Simulation summary

crystal; symmetry; case; functional; remark; result
trigonal VZrHfN3; P3m1; -; r2SCAN; "not the ground state; doubtful"; "volumetric mass density 9.285 g/cm3; ⟨dNN⟩ 2.182 Å; a-axis lattice constant 3.157 Å; unit-cell parameter c 7.514 Å; average V-site bond length (6 nearest neighbors) 2.153 Å"
monoclinic Bi2Au2Ba; P2_1/m; in the unit cell of BaAu2Sb2; HSE03+SOC; -; computed band-gap energy 0.00 eV